Simulation summary

InZrSc [No. 107] by GGA-PBEsol -> D(E) averaged from about 0.2 eV below to about 0.2 eV above EF 0.712 states/eV per atom, mean carrier speed at the Fermi energy 3.511 10⁵ m/s, polycrystalline shear modulus in the Voigt-Reuss-Hill approximation 39.99 GPa, E_Hill 103.8 GPa, elastic modulus C11 135.1 GPa, elastic modulus C12 43.35 GPa
TiW2Mn [F-43m], (110) surface, 6.5 Å film by PBEsol+SOC -> D(E) averaged from about 0.2 eV below to about 0.2 eV above EF 1.139 states/eV per atom, maximum spin magnetic moment on a single atom 2.149 Bohr magnetons, largest single-atom μ_orb (magnitude) 0.026 Bohr magnetons
Zn5PdPt4(110) surface [No. 123], 4.0 Å film by r²SCAN+SOC -> D(E) averaged from about 0.2 eV below to about 0.2 eV above EF 0.349 states/eV per atom
RhBa3(100) surface [No. 63], 10.6 Å film by r²SCAN -> D(E) averaged from about 0.2 eV below to about 0.2 eV above EF 0.903 states/eV per atom
PtRu6(11-20) surface [No. 166], 6.7 Å film by GGA-PBEsol -> D(E) averaged from about 0.2 eV below to about 0.2 eV above EF 1.328 states/eV per atom
Ga2ZnV(100) surface [No. 119], 5.4 Å film by DFT-LDA -> D(E) averaged from about 0.2 eV below to about 0.2 eV above EF 0.879 states/eV per atom, spin polarisation of the electronic states near the Fermi level -3.89 %, maximum spin magnetic moment on a single atom 2.010 Bohr magnetons
HfGe2, (100) film, about 8 Å thick, with Si for the outermost Ge by optB88-vdW -> D(E) averaged from about 0.2 eV below to about 0.2 eV above EF 0.704 states/eV per atom
GaSr2SbP [No. 11] by r²SCAN-L -> D(E) averaged from about 0.2 eV below to about 0.2 eV above EF 0.402 states/eV per atom